DFT results

At the r²SCAN level, vanadium in an interstitial position in m-hafnium oxide (in the lowest-energy configuration along its migration path) (remark: a rival form or path lies close; not checked against measurements) shows a charge-state +2 relaxation volume, Fermi level pinned to the valence band edge of 6.8 Å³ and a relaxation volume in charge state +2 with the Fermi level at the conduction band minimum of 8.6 Å³.
At the HSE level, a Bi substitutional on Ti in anatase titanium dioxide in #141 (ground-state structure at each charge state q) (remark: not checked against measurements) shows a charge-state -1 relaxation volume, Fermi level pinned to the valence band edge of 20.6 Å³, a relaxation volume in charge state -1 with the Fermi level at the conduction band minimum of 20.8 Å³, a sensitivity of the defect formation energy to biaxial tensile strain in the (001) plane, charge state -1, electron chemical potential at the VBM of -220 meV/% and a formation energy strain slope, uniaxial tension ∥ [100], q = -1, E<sub>F</sub> − E<sub>VBM</sub> = 0 of -87 meV/%.
According to HSE, an oxygen–aluminum divacancy in rhombohedral perovskite lanthanum aluminate (ground-state structure at each charge state q) (remark: rough, as the host's stress is far from linear; not checked against measurements) has a charge-state -1 relaxation volume, Fermi level pinned to the valence band edge of 4.0 Å³, a relaxation volume in charge state -1 with the Fermi level at the conduction band minimum of 5.5 Å³, a sensitivity of the defect formation energy to biaxial tensile strain in the (001) plane, charge state -1, electron chemical potential at the VBM of -68 meV/%, a minimum ∂E<sub>form</sub>/∂ε over orientations, uniaxial tension along [100] with lateral relaxation, charge state -1, Fermi level at E<sub>v</sub> of -42 meV/% and a maximum strain derivative of the defect formation energy over orientations, uniaxial tension along [100], charge state -1, Fermi level at the VBM of 14 meV/%.
According to HSE, an Al substitutional on Mg in rock salt magnesium oxide (ground-state structure at each charge state q) (remark: not checked against measurements) has a charge-state +1 relaxation volume, Fermi level pinned to the valence band edge of -3.4 Å³, a relaxation volume in charge state +1 with the Fermi level at the conduction band minimum of 6.9 Å³, a sensitivity of the defect formation energy to biaxial tensile strain in the (001) plane, charge state +1, electron chemical potential at the VBM of 49 meV/% and a formation energy strain slope, uniaxial tension ∥ [110], q = +1, E<sub>F</sub> − E<sub>VBM</sub> = 0 of 23 meV/%.